First-principles data

HSE06 (our DFT code, unrelaxed) predicts that Sb substituting for Si in plane 1 of the amorphous Ti0.50(Si,Ge)0.50 contact interface with Si0.5Ge0.5 (site 5, 4 Ti and 2 Si neighbors, wide sample 4) has a segregation energy relative to the bulk of -0.83 eV and a change in n-type Schottky barrier height of -0.047 eV.

HSE06 with spin–orbit coupling gives the P-on-Si substitution with 4 Ti and 4 Si neighbours in the film of the a-Ti0.50Si0.50-on-Si contact (site 10, sample 6) a segregation energy relative to the bulk of -0.83 eV and a change in n-type Schottky barrier height of 0.000 eV.

HSE06 with spin–orbit coupling predicts that the B-for-Si substitution at plane 3, site 4 (4-fold coordinated by Si) in a-Ti0.50Si0.50-on-Si contact sample 14 has a segregation energy relative to the bulk of -0.8 eV and a change in n-type Schottky barrier height of 0.352 eV.

HSE06 with spin–orbit coupling gives the P-for-Si substitution at plane 3, site 2 (4-fold coordinated by Si) in a-Zr0.50Si0.50-on-Si contact sample 2 a segregation energy relative to the bulk of -0.75 eV and a change in n-type Schottky barrier height of 0.049 eV.

r2SCAN (our DFT code, on VASP's structure) gives wide sample 7 of the Si0.5Ge0.5/amorphous Ti0.50(Si,Ge)0.50 interface with Ga in place of Si at site 1 of layer 2 (surrounded by 2 Ge and 2 Si) a segregation energy relative to the bulk of -0.61 eV and a change in n-type Schottky barrier height of 0.138 eV.

HSE06 with spin–orbit coupling gives Si-site B at the junction of amorphous Ti0.33(Si,Ge)0.67 with Si0.5Ge0.5 (sample no. 2, layer 2, site no. 1, local environment: 2 Ge, 2 Si) a segregation energy relative to the bulk of -0.1 eV and a change in n-type Schottky barrier height of 0.374 eV.

HSE06 with spin–orbit coupling gives the P-on-Si substitution with 3 Y and 3 Si neighbours in the film of the a-Y0.33Si0.67-on-Si contact (site 3, sample 4) a segregation energy relative to the bulk of -1.23 eV and a change in n-type Schottky barrier height of 0.117 eV.

HSE06 with spin–orbit coupling predicts that Ga substituting for Si on the film side of the interface between Si and amorphous Ti0.33Si0.67 (sample 4, site 1, 4-fold coordinated by Si) has a segregation energy relative to the bulk of -1.10 eV and a change in n-type Schottky barrier height of 0.270 eV.